DFT results

Task: estimate the HSE12s result for a neutral vacant scandium site (site 1 of 3) in Sc7P3 (#186) (40-atom host supercell).
Answer: density of states within about 0.4 eV of the Fermi energy 0.645 states/eV per atom

Task: estimate the LDA result for bismuth replacing tin in D019 Ti3Sn (#194) (1 out of 6).
Answer: density of states within about 0.4 eV of the Fermi energy 1.291 states/eV per atom

Q: What does r2SCAN give for La2Ni3PtGe4 (#21)?
A: The density of states within about 0.4 eV of the Fermi energy is 0.580 states/eV per atom.

Q: What does rVV10 give for Ta2W4PS9Se2 (#1) (far configuration)?
A: The density of states within about 0.4 eV of the Fermi energy is 0.476 states/eV per atom and the pair binding energy (negative = bound) is -0.006 eV.

Q: What does PBEsol give for lead replacing tin (next to 2 Ge and 2 Sn) in ordered Sn0.25Ge0.75 (#2) (1 out of 8)?
A: The density of states within about 0.4 eV of the Fermi energy is 0.100 states/eV per atom.

Q: What does HSE06 give for tin replacing aluminum in MgZr6Al (#123) (1 out of 4)?
A: The density of states within about 0.4 eV of the Fermi energy is 0.724 states/eV per atom.

Task: estimate the PBEsol+D3 result for ordered Hg0.75Cd0.25S0.5Te0.5 (#8).
Answer: density of states within about 0.4 eV of the Fermi energy 0.092 states/eV per atom

Task: estimate the LDA result for gold replacing germanium in Hf2Ge (#140) (1 out of 8).
Answer: density of states within about 0.4 eV of the Fermi energy 0.625 states/eV per atom

Q: What does TPSS give for MnB4 (Pnnm)?
A: The density of states within about 0.4 eV of the Fermi energy is 0.173 states/eV per atom, the spin polarisation of the electronic states near the Fermi level is -14.69 % and the maximum local spin moment is 0.612 Bohr magnetons.

Q: What does HSE12 give for B substituting for C (next to 3 Hf and 3 Ti) in Hf3TiC2S2 (P3m1) (1 in 8)?
A: The density of states within about 0.4 eV of the Fermi energy is 0.156 states/eV per atom.

Task: estimate the HSE06 result for Ca5Mg (#187).
Answer: density of states within about 0.4 eV of the Fermi energy 0.921 states/eV per atom

Q: What does PBEsol give for Ni substituting for Pd in Ca3Pd4Al4 (I-42m) (1 in 12)?
A: The density of states within about 0.4 eV of the Fermi energy is 0.485 states/eV per atom.

Q: What does r2SCAN give for CoPt2Ni9 (P-3m1)?
A: The density of states within about 0.4 eV of the Fermi energy is 0.907 states/eV per atom, the spin polarisation of the electronic states near the Fermi level is -66.27 %, the G_H is 102.7 GPa, the E_VRH is 265.4 GPa, the maximum local spin moment is 2.008 Bohr magnetons and the energy relative to the composition-weighted average of PtNi3 and CoNi3 in their Pm-3m forms is -2.406 meV per atom.

Task: estimate the PBEsol result for antimony replacing arsenic (4-fold site) in Ca2Cu4GeAs3 (#21) (1 out of 9).
Answer: density of states within about 0.4 eV of the Fermi energy 0.266 states/eV per atom

Task: estimate the HSE06 result for YLu5Ru4Ni2 (#139).
Answer: density of states within about 0.4 eV of the Fermi energy 0.364 states/eV per atom and energy relative to the composition-weighted average of Y3Ru2Ni and Lu3Ru2Ni in their P4/mmm forms 2.978 meV per atom

Task: estimate the HSE06 result for a neutral Au vacancy in AuInSb (P3m1) (27-atom cell).
Answer: density of states within about 0.4 eV of the Fermi energy 0.436 states/eV per atom

Task: estimate the HSE06 result for La2Cu4AsP2 (#20).
Answer: density of states within about 0.4 eV of the Fermi energy 0.321 states/eV per atom

Task: estimate the r2SCAN+rVV10 result for a neutral vacant ruthenium site (next to 12 Mn, 3 Nb and 1 Ru) in NbMn8Ru3 (#156) (36-atom host supercell).
Answer: density of states within about 0.4 eV of the Fermi energy 1.081 states/eV per atom

Task: estimate the vdW-DF2 result for tantalum replacing scandium in Sc2BiSe (#166) (1 out of 14).
Answer: density of states within about 0.4 eV of the Fermi energy 0.500 states/eV per atom

Task: estimate the LDA result for a neutral vacant arsenic site (site 1 of 2) in GaAl2N2As (#156) (48-atom host supercell).
Answer: density of states within about 0.4 eV of the Fermi energy 0.137 states/eV per atom

Q: What does TM give for niobium replacing palladium in PdCoO2 delafossite (1 out of 7)?
A: The density of states within about 0.4 eV of the Fermi energy is 0.307 states/eV per atom.

Q: What does TM give for BaCu2Al (#12) (remark: doubtful)?
A: The density of states within about 0.4 eV of the Fermi energy is 0.614 states/eV per atom.

Q: What does PBEsol give for Ti4Ag2Al9Fe (Cmmm) (middle pair)?
A: The density of states within about 0.4 eV of the Fermi energy is 0.553 states/eV per atom, the spin polarisation of the electronic states near the Fermi level is -12.76 %, the total magnetic moment per cell is 3.463 Bohr magnetons and the maximum local spin moment is 1.946 Bohr magnetons.

Task: estimate the PBEsol result for cobalt replacing platinum in TaPt (#129) (1 out of 16).
Answer: density of states within about 0.4 eV of the Fermi energy 0.524 states/eV per atom

Task: estimate the HSE06 result for neutral molybdenum on the niobium site in Nb2W3Mo2 (#166) (28-atom host supercell).
Answer: density of states within about 0.4 eV of the Fermi energy 0.353 states/eV per atom

Task: estimate the r2SCAN+SOC result for a neutral Ru vacancy (next to 6 Ru, 2 Sb and 6 Ti) in Ti5Ru6Sb (Immm) (24-atom cell) (remark: doubtful: the average over energy may be far from the value at the Fermi level itself, and can even change the other way).
Answer: density of states within about 0.4 eV of the Fermi energy 0.231 states/eV per atom

Q: What does SOGGA11 give for ordered In0.5Ga0.5S (#140) (remark: doubtful: the average over energy may be far from the value at the Fermi level itself, and can even change the other way)?
A: The density of states within about 0.4 eV of the Fermi energy is 0.072 states/eV per atom.

Q: What does HSE06 give for ordered In0.125Ga0.875 (#139)?
A: The density of states within about 0.4 eV of the Fermi energy is 0.361 states/eV per atom.

Task: estimate the BLYP result for ordered Ba0.5Sr0.25Ca0.25 (#99).
Answer: density of states within about 0.4 eV of the Fermi energy 1.167 states/eV per atom

Task: estimate the r2SCAN result for tellurium replacing selenium (2-fold site) in a sheet of WSnS2Se2 (25% Te-doped).
Answer: density of states within about 0.4 eV of the Fermi energy 0.371 states/eV per atom

Task: estimate the LDA result for HfMn5O6 (#174) (remark: not the ground state).
Answer: density of states within about 0.4 eV of the Fermi energy 0.774 states/eV per atom, spin polarisation of the electronic states near the Fermi level 5.77 % and maximum local spin moment 4.266 Bohr magnetons

Q: What does HSE06 give for Al substituting for Rh in L12 TaRh3 (Pm-3m) (8.33% Al)?
A: The density of states within about 0.4 eV of the Fermi energy is 0.318 states/eV per atom.